DFT results

According to PBEsol on r2SCAN+rVV10 geometries, barium substituting for aluminum at the 180-degree domain wall on (11-20) in wurtzite AlN (inversion domain boundary of armchair type, q = -1, areal defect density 1/(107 Å²)) (remark: not checked against measurements; a deeper place may be missing; uncorrected for its images' field, which can attract the wall) has a binding energy between defect and domain wall, Eb > 0 for attraction of 0.062 eV. According to LDA on r2SCAN+rVV10 geometries, fluorine substituting for nitrogen at the 180-degree domain wall on (21-30) in wurtzite GaN (IDB* structure, kink-kink separation 2.5 cells, kink-mediated wall motion using the existing kinks, defect charge state q = +2, areal density 1/(87 Å²) on the wall) (remark: not checked against measurements; uncorrected for its images' field, which can attract the wall) has a binding energy between defect and domain wall, Eb > 0 for attraction of 0.357 eV and a magnitude of ΔE between the domains on either side of the wall of 0.000 eV. According to r2SCAN+rVV10, a substitutional Sr atom occupying the Hf site at the (011) wall between head-to-tail 90° domains in polar orthorhombic HfO2 (Pca21) (one defect of charge -2 per 74 Å² of twin boundary, at (0, 0, 0) in the nonpolar parent cell, b and c swapped across the boundary by (a,c,b)) (remark: not checked against measurements; the periodic cell distorts the wall's potential step; the wall slides freely from some places; the wall is held partway through a step, so it depends on the defects' spacing; uncorrected for its images' field, which can attract the wall) has a binding energy between defect and domain wall, Eb > 0 for attraction of 0.196 eV. According to PBEsol on r2SCAN+rVV10 geometries, oxygen substituting for nitrogen at the 180-degree domain wall on (11-20) in wurtzite GaN (inversion domain boundary of armchair type, q = +1, areal defect density 1/(114 Å²)) (remark: not checked against measurements; uncorrected for its images' field, which can attract the wall) has a binding energy between defect and domain wall, Eb > 0 for attraction of 0.163 eV and a magnitude of ΔE between the domains on either side of the wall of 0.000 eV. According to r2SCAN+rVV10, Y dopant on the Hf site at the 180° (010) domain wall in orthorhombic Pca2_1 HfO2 (with the tetragonal pattern reversed and the polar layers in register, which is locally Pbca, at -2% biaxial strain across the polar axis, charge -1, defect at (0, 0, 0) of the non-polar parent's cell, one defect per 52 Å² of wall) (remark: not checked against measurements; uncorrected for its images' field, which can attract the wall) has a binding energy between defect and domain wall, Eb > 0 for attraction of 0.034 eV and a magnitude of ΔE between the domains on either side of the wall of 0.000 eV. According to r2SCAN on r2SCAN+rVV10 geometries, (Y_Hf, V_O) defect pair at the 180° domain wall parallel to (110) in the polar orthorhombic Pca2₁ phase of Hf0.5Zr0.5O2 (tetragonal displacement pattern reversed, zero shift between polar layers, layered cation ordering alternating along the c axis, defect pair with q = +1 at (0, 0, 0) and (0.25, -0.25, 0.25) in nonpolar parent coordinates, O site of coordination number 3, areal pair density 1/(74 Å²) on the wall) (remark: not checked against measurements; uncorrected for its images' field, which can attract the wall) has a binding energy between defect and domain wall, Eb > 0 for attraction of 1.016 eV and a magnitude of ΔE between the domains on either side of the wall of 0.000 eV. At the r2SCAN on r2SCAN+rVV10 geometries level, Y in place of Zn at the 180° domain wall on (21-30) in wurtzite ZnO (an IDB* with a kink every 2½ cells, whose step moves those kinks, charge +1, one defect per 89 Å² of wall) (remark: not checked against measurements; uncorrected for its images' field, which can attract the wall) shows a binding energy between defect and domain wall, Eb > 0 for attraction of 0.135 eV and a magnitude of ΔE between the domains on either side of the wall of 0.000 eV. According to r2SCAN+rVV10, a missing O atom at the (100) 180° domain wall of ferroelectric orthorhombic HfO2 (space group Pca2₁) (tetragonal order parameter of equal sign on both sides, polar layers in registry, charge q = +1, defect at (0.25, 0.75, 0.25) referred to the nonpolar parent cell, O site (CN 3), 51 Å² of wall per defect) (remark: not checked against measurements; the wall slides freely from some places; the fixed cell favours places midway through a step; uncorrected for its images' field, which can attract the wall) has a binding energy between defect and domain wall, Eb > 0 for attraction of 0.254 eV.